Computed values

compound & symmetry & system & method & remark & result & experimental value \\
\hline
Fr4AgBr3 & Cmmm & - & MS0 & - & heat of formation -1.4 eV/atom & - \\
TiV2C2 & Immm & - & DFT-LDA & - & volume per atom 11 Å³ per atom & - \\
LiVPtZn & F-43m, #216 & - & DFT (PBEsol) & without LO-TO splitting & highest phonon wavenumber at q = 0 (without LO–TO splitting) 435 cm⁻¹ & - \\
ScInS2 & P63/mmc, #194 & - & r2SCAN meta-GGA & - & effective mass of electrons 0.41 m_0 & - \\
Mg4ZnO5 & I4/mmm, #139 & P = 6 GPa & DD-r2SCANH & - & calculated smallest valence-to-conduction band gap at the same k-point 7.420 eV & - \\
LaAu2ZnSi & I-4m2, #119 & - & PET-OMat-S (machine-learned potential) & - & volume per atom 21 Å³ per atom & - \\
AuAlS2 & R-3m & - & GW (G0W0 from HSE06) & - & calculated smallest valence-to-conduction band gap at the same k-point 3.117 eV & - \\
BaMgAg2 & R-3m, #166 & - & PET-OMat-S (machine-learned potential) & - & volume per atom 29 Å³ per atom & - \\
Fr3AtI2Br3Cl3 & Cm, #8 & - & TASK & doubtful & hole conductivity effective mass (directional harmonic mean) 1.748 m_0 & - \\
NaKSeS & P3m1, #156 & - & SCAN & - & effective mass of electrons 0.27 m_0 & - \\
Y4S4TeSe & C2/m, #12 & - & r2SCAN meta-GGA & without LO-TO splitting & highest phonon wavenumber at q = 0 (without LO–TO splitting) 321 cm⁻¹ & - \\
Ag4Au2TaNbS8 & P-4m2, #115 & - & r2SCAN meta-GGA & - & static relative permittivity 6 & - \\
Rh2AgZn3 & P4/mmm, #123 & - & DFT (PBEsol) & without LO-TO splitting & highest phonon wavenumber at q = 0 (without LO–TO splitting) 225 cm⁻¹ & - \\
La4CS2 & Cmmm & - & HSE06 hybrid DFT & - & electronic DOS in a window of about ±0.2 eV centered on the Fermi energy 0.542 states/eV per atom & - \\
ZrTiW4Mo6 & C2/m, #12 & - & PET-OMat-S (machine-learned potential) & - & heat of formation -0.1 eV/atom & - \\
BaMgGaSn2 & I-4m2, #119 & - & DFT-LDA & - & lowest zone-center optical phonon frequency (negative if imaginary) 40.97 cm⁻¹ & - \\
CsBrCl2 & P63/mmc, #194 & - & PBEsol+D4 & without LO-TO splitting & highest phonon wavenumber at q = 0 (without LO–TO splitting) 306 cm⁻¹ & - \\
SnGeO4 & Cmmm, #65 & (001) biaxial strain, ε = +1.5% & PET-OMat-S+D3(BJ) (machine-learned potential) & - & volume per atom 11 Å³ per atom & - \\
Pb7SnS8 & Fm-3m, #225 & - & r2SCAN0 & - & calculated E_gap 1.1 eV & - \\
wurtz-stannite Ag2CdSiS4 & - & - & DFT (PBEsol) & - & bulk modulus B_0 66 GPa & - \\
SnSi3O8 & Pmmm, #47 & - & PET-OMat-S (machine-learned potential) & - & volume per atom 9 Å³ per atom & - \\
Li2TaNbO6 & Amm2, #38 & - & r2SCAN meta-GGA & - & volume per atom 14 Å³ per atom & - \\
SrLuSb & I4/mmm, #139 & - & HSE06 hybrid DFT & - & heat of formation -0.9 eV/atom & - \\
TaMnCoAl & F-43m, #216 & P = 4.5 GPa & GW (G0W0 from HSE06) & - & calculated smallest valence-to-conduction band gap at the same k-point 0.887 eV & - \\
CdHgZn2S4 & Cm & +1.5% uniaxial strain along [010], other dimensions held & Stillinger-Weber (force field) & - & total energy per atom referenced to zero strain 2.014 meV per atom; longitudinal stress in uniaxial tension (+) or compression (−) 1.943 GPa & - \\
MgSiO3 & C2/m, #12 & - & DFT (PBEsol) & - & bulk modulus B_0 133 GPa & MgSiO3 (perovskite, Pnma): bulk modulus 258 GPa (powder, static compression XRD) \\
tetragonal SrHfO3 & I4/mcm & +1.5% biaxial strain in the (110) plane, other dimensions held & r2SCAN meta-GGA & - & average distance from each atom to its closest neighbor 2.203 Å; min. O–1NN distance 2.077 Å; longest O bond length in the first coordination shell 2.105 Å & - \\
Cs3RbN6Br2 & P4, #75 & - & PET-OMat-S (machine-learned potential) & - & bulk modulus B_0 14 GPa & - \\
Sr2BiCl2 & I4/mmm, #139 & - & SevenNet-0 (machine-learned potential) & - & G_Hill 9.92 GPa; E_Hill 27.00 GPa; elastic stiffness c11 41.14 GPa; elastic stiffness c12 33.01 GPa; elastic stiffness c13 19.93 GPa; elastic stiffness c33 65.08 GPa & - \\
CaCuMgSi2 & I-4m2, #119 & - & HSE06 hybrid DFT & - & calculated E_gap 0.0 eV & - \\
Cd2Zn3S3Te2 & R3m, #160 & - & r2SCAN meta-GGA & - & unit-cell parameter a 4.132 Å; unit-cell edge length c 51.41 Å; ρ_calc 5.062 g/cm3; average distance from each atom to its closest neighbor 2.451 Å & - \\
SnSi3 & R3m, #160 & (0001) biaxial strain, ε = -1.6% & PBEsol on HSE06 bands with spin–orbit coupling & doubtful & μ_n (directional avg., T = 300 K) 700.8 cm2/V·s; directionally averaged electron mobility in the plane of the applied strain at T = 300 K 642.9 cm2/V·s & - \\